r²SCAN, for its lowest face predicts that Pd18P23S13 in P1 has a surface energy of 0.08 J/m² and a work function of 4.76 eV.

r2SCAN gives the Ti2BN (01-18) surface in R-3m a work function of 3.96 eV.